First-principles data

B3 Mo1 [#166], +2.4% biaxial strain parallel to (0001) by r²SCAN → volume 9.4 Å³ per atom
H1 Na1 S1 [#11] by r²SCAN → volume 17.0 Å³ per atom